First-principles data

| formula | space group | case | method | result |
|---|---|---|---|---|
| Ba2SnBiO6 | Fm-3m | - | DFT (PBEsol) | DOS within ~0.4 eV of EF 0.103 states/eV per atom |
| Sr₃PdSn₃Bi₂ | P31m, #157 | neutral Sn_Bi center, 27-atom cell | MS1 | DOS within ~0.4 eV of EF 0.449 states/eV per atom |
| MnFe₂PtPd₂ | P1̄, #2 | - | r2SCAN meta-GGA | DOS within ~0.4 eV of EF 0.586 states/eV per atom; near-EF spin polarization -51.83 %; max. atomic spin moment ms 3.951 μB |
| TiHf₂C₂N | P3m1, #156 | Se_C center (next to 3 Hf and 3 Ti), 1 in 8 | HSEsol | DOS within ~0.4 eV of EF 0.219 states/eV per atom |